Simulation summary

Formula	Space group	System	Functional	Result
monoclinic S₅Se₃Sn₃W	Cm	-	r2SCAN	lattice constant a 12.82 Å; b 7.627 Å; cell length c 7.379 Å
tetragonal AgBaFTe	P4/nmm	point defect Mn_Ag, 1 in 8	r2SCAN	substitution energy E_sub 0.8 eV